First-principles data

r²SCAN+rVV10 with independent particles and HSE06's gap, at long wavelengths gives CaSiN2 (Pna21) (gap: HSE06, wavelength: 589, thickness: 500) a long-wave refractive index by independent particles of 2.06 and a long-wave birefringence by independent particles of 0.016.
r²SCAN with independent particles and HSE06's gap, at long wavelengths gives LiBaYTe3 (Cmcm) (gap: HSE06, wavelength: 589, thickness: 500) a long-wave refractive index by independent particles of 2.60 and a long-wave birefringence by independent particles of 0.080.
r²SCAN with independent particles and HSE06's gap, at long wavelengths gives AgTcO2F4 (P-42_1m) (gap: HSE06, wavelength: 589, thickness: 500) a long-wave refractive index by independent particles of 1.96 and a long-wave birefringence by independent particles of 0.024.
r²SCAN with independent particles and HSE06's gap, at long wavelengths gives Rb2ZnO2 (Cmcm) (gap: HSE06, wavelength: 589, thickness: 500) a long-wave refractive index by independent particles of 1.76 and a long-wave birefringence by independent particles of 0.135.